Compound  System  Method  Remark  Result
atomic chlorine adsorbed on a freestanding buckled honeycomb monolayer of antimony  -  rev-vdW-DF2  not checked against measurements  neutral defect formation energy referenced to Cl2 gas -0.77 eV
Sc-doped, O-deficient tetragonal Hf0.5Zr0.5O2 (P42/nmc) with Sc on 6.25% of cation sites and compensating vacancies on 1.56% of O sites  epitaxial constraint: polar phase (111), biaxial strain -3%, orientation of lowest energy for this phase, 1 SQS, Hf15Zr15Sc2O63  DFT-PBEsol  the same calculation in r2SCAN+rVV10 missed its lab check; the tetragonal cell is distorted, and is tetragonal only on average  tr(ε^S)/3 (static, relative) 21.9; static κ normal to the film at fixed strain, fourfold axis about 55° off the film normal 18.1; ε_min^S (static, smallest principal value) 17.1; intermediate principal low-frequency dielectric constant at constant strain, ionic plus electronic 20.9; highest principal static relative permittivity at constant strain 27.7